Calculated properties

## rhombohedral U4BN3 [R-3m]
DFT (r2SCAN) results
magnetic moment: 0.00 μB/atom